Within harmonic transition-state theory on optB88-vdW//rev-vdW-DF2, the decomposition of surface-bound HCOOH to surface-bound COOH and H on Ru(0001) with 2.9 coadsorbed PF₃ per nm² (supercell area of 1.02 nm²) (remark: the same calculation in rev-vdW-DF2 missed its lab check on clean surfaces' barriers) is found to have a log10 of the forward rate constant in s⁻¹ (200 °C) of 8.4, a log10 of the forward rate constant in s⁻¹ (300 °C) of 9.1, a log10 of the forward rate constant in s⁻¹ (400 °C) of 9.6 and a log10 of the backward rate constant in s⁻¹ (300 °C, per site at unit coverages) of 4.2. Within harmonic transition-state theory on r²SCAN+rVV10//rev-vdW-DF2, the reaction Rh(EtCp)(cod)* + O* → Rh(cyclo[C(CHCH3)CHCHCHCH])(cod)* + OH* on Rh(211) precovered with 7.9 O per nm² (1.78 nm² cell, cod: 1,5-cyclooctadiene) (remark: the same calculation in rev-vdW-DF2 missed its lab check on clean surfaces' barriers; the layer rearranges into a higher form than its reference, and a lower one may exist; the slab's lower magnetic state isn't used; may be too fast, as any rise to the separated fragments isn't counted) is found to have a log10 of the forward rate constant in s⁻¹ (200 °C, per site at unit coverages) of 1.0, a log10 of the forward rate constant in s⁻¹ (300 °C, per site at unit coverages) of 2.9 and a log10 of the forward rate constant in s⁻¹ (400 °C, per site at unit coverages) of 4.3. Within harmonic transition-state theory on r²SCAN+rVV10//rev-vdW-DF2, HCOOH* decomposition to CHOH* + O* over Ir(111) in the presence of coadsorbed ethylcyclopentadienyl (EtCp) at 1.2 nm⁻² (supercell area of 1.61 nm²) (remark: the same calculation in rev-vdW-DF2 missed its lab check on clean surfaces' barriers) is found to have a log10 of the forward rate constant in s⁻¹ (200 °C) of 4.0, a log10 of the forward rate constant in s⁻¹ (300 °C) of 5.4, a log10 of the forward rate constant in s⁻¹ (400 °C) of 6.3 and a log10 of the backward rate constant in s⁻¹ (300 °C, per site at unit coverages) of 7.0. Within harmonic transition-state theory on rev-vdW-DF2, decomposition of adsorbed CHC(C)O to adsorbed CCO and adsorbed CH on Al/Ru-terminated RuAl(110) (remark: this method missed its lab check on barriers) is found to have a log10 of the forward rate constant in s⁻¹ (200 °C) of 11.9, a log10 of the forward rate constant in s⁻¹ (300 °C) of 12.1, a log10 of the forward rate constant in s⁻¹ (400 °C) of 12.3 and a log10 of the backward rate constant in s⁻¹ (300 °C, per site at unit coverages) of 3.8. the elementary step CH₃C(CH₂)OH* + * → CH₃C(CH)OH* + H* on NiAl(100) with Al termination was studied in harmonic transition-state theory on rev-vdW-DF2 (remark: this method missed its lab check on barriers; further bonds break past the saddle), where its log10 of the forward rate constant in s⁻¹ (200 °C) equals -1.0, its log10 of the forward rate constant in s⁻¹ (300 °C) equals 1.4, its log10 of the forward rate constant in s⁻¹ (400 °C) equals 3.2, its log10 of the backward rate constant in s⁻¹ (300 °C, per site at unit coverages) equals 3.4 and its log10 of the reaction probability per collision from the gas (300 °C) equals 0.0. the fragmentation of surface-bound SiI₃OCH(CH₃)₂ into surface-bound CH₃CH(CH₃)O and SiI₃ on the Si-terminated (021) plane of C49-type TiSi₂ (a shortest, b longest) was studied in harmonic transition-state theory on RPBE//rev-vdW-DF2 (remark: only an estimate, as no saddle converged; further bonds break past the saddle; the reactant is unbound in this method, so this means little), where its log10 of the forward rate constant in s⁻¹ (200 °C) equals 5.5, its log10 of the forward rate constant in s⁻¹ (300 °C) equals 6.6 and its log10 of the forward rate constant in s⁻¹ (400 °C) equals 7.3. Within harmonic transition-state theory on r²SCAN+rVV10//rev-vdW-DF2, SiClN(C(CH₃)(NCH(CH₃)₂))(CH(CH₃)₂)* → iPr-amd* + SiCl* on Ni/Si-terminated NiSi(010) (axes b < a < c) (iPr-amd: N,N'-diisopropylacetamidinate) (remark: the same calculation in rev-vdW-DF2 missed its lab check on barriers; the surface itself rearranges) is found to have a log10 of the forward rate constant in s⁻¹ (200 °C) of 8.9, a log10 of the forward rate constant in s⁻¹ (300 °C) of 9.6, a log10 of the forward rate constant in s⁻¹ (400 °C) of 10.2 and a log10 of the backward rate constant in s⁻¹ (300 °C, per site at unit coverages) of 1.8. Within harmonic transition-state theory on r²SCAN+rVV10//rev-vdW-DF2, the reaction MoH2Cp2* → MoH2(cyclo[CCHCHCHCH])(Cp)* + H* on Mo(110) precovered with 11.4 O per nm² (1.75 nm² cell) (remark: the same calculation in rev-vdW-DF2 missed its lab check on clean surfaces' barriers; an adsorbate's ring lies on the surface, and has nearly left its metal; the layer has a lower arrangement that the search missed; the barrier may be far too high, as the path may not begin at the reactant's lowest pose; may be too fast, as any rise to the separated fragments isn't counted) is found to have a log10 of the forward rate constant in s⁻¹ (200 °C) of 3.8, a log10 of the forward rate constant in s⁻¹ (300 °C) of 5.5 and a log10 of the forward rate constant in s⁻¹ (400 °C) of 6.6. the reaction Si2Cl6* → 2 SiCl3* on Si-terminated TaSi2(10-12) precovered with 11.8 Si per nm² (1.53 nm² cell) was studied in harmonic transition-state theory on rev-vdW-DF2 (remark: this method missed its lab check on clean surfaces' barriers; may be too fast, as any rise to the separated fragments isn't counted), where its log10 of the forward rate constant in s⁻¹ (200 °C) equals -2.6, its log10 of the forward rate constant in s⁻¹ (300 °C) equals 0.1, its log10 of the forward rate constant in s⁻¹ (400 °C) equals 2.0 and its log10 of the reaction probability per collision from the gas (300 °C) equals -11.4. the reaction AlH* → Al* + H* on Al-terminated D023-ZrAl3(110) was studied in harmonic transition-state theory on optB88-vdW//rev-vdW-DF2 (remark: the same calculation in rev-vdW-DF2 missed its lab check on barriers), where its log10 of the forward rate constant in s⁻¹ (200 °C) equals 9.3, its log10 of the forward rate constant in s⁻¹ (300 °C) equals 10.0, its log10 of the forward rate constant in s⁻¹ (400 °C) equals 10.4 and its log10 of the backward rate constant in s⁻¹ (300 °C, per site at unit coverages) equals 8.5. Within harmonic transition-state theory on r²SCAN+rVV10//rev-vdW-DF2, the reaction Cu(P(CH3)3)(Cp)* → Cu(P(CH3)3)* + (Cp)* on Al/Cu-terminated θ-CuAl2(101) (remark: the same calculation in rev-vdW-DF2 missed its lab check on barriers; a bond is so stretched that an adsorbate may be little more than its pieces; the saddle has no imaginary mode on a rigid slab) is found to have a log10 of the forward rate constant in s⁻¹ (200 °C) of 12.0, a log10 of the forward rate constant in s⁻¹ (300 °C) of 12.1 and a log10 of the forward rate constant in s⁻¹ (400 °C) of 12.2. Within harmonic transition-state theory on rev-vdW-DF2, the elementary step SiBrCH₃* + * → SiCH₃* + Br* on Mo₅Si₃(110) with Si termination (remark: this method missed its lab check on barriers) is found to have a log10 of the forward rate constant in s⁻¹ (200 °C) of 7.4, a log10 of the forward rate constant in s⁻¹ (300 °C) of 8.3, a log10 of the forward rate constant in s⁻¹ (400 °C) of 8.9 and a log10 of the backward rate constant in s⁻¹ (300 °C, per site at unit coverages) of 3.6. the reaction CH3CHOH* → CH2CHOH* + H* on Pt(111) was studied in harmonic transition-state theory on RPBE//rev-vdW-DF2, where its log10 of the forward rate constant in s⁻¹ (200 °C) equals 3.7, its log10 of the forward rate constant in s⁻¹ (300 °C) equals 5.2, its log10 of the forward rate constant in s⁻¹ (400 °C) equals 6.3 and its log10 of the backward rate constant in s⁻¹ (300 °C, per site at unit coverages) equals 5.0. Within harmonic transition-state theory on r²SCAN+rVV10//rev-vdW-DF2, the reaction CH3NHC* → CH2NHC* + H* on Co/Si-terminated CoSi2(110) (remark: the same calculation in rev-vdW-DF2 missed its lab check on barriers) is found to have a log10 of the forward rate constant in s⁻¹ (200 °C) of -0.4, a log10 of the forward rate constant in s⁻¹ (300 °C) of 1.8, a log10 of the forward rate constant in s⁻¹ (400 °C) of 3.3 and a log10 of the backward rate constant in s⁻¹ (300 °C, per site at unit coverages) of 3.4.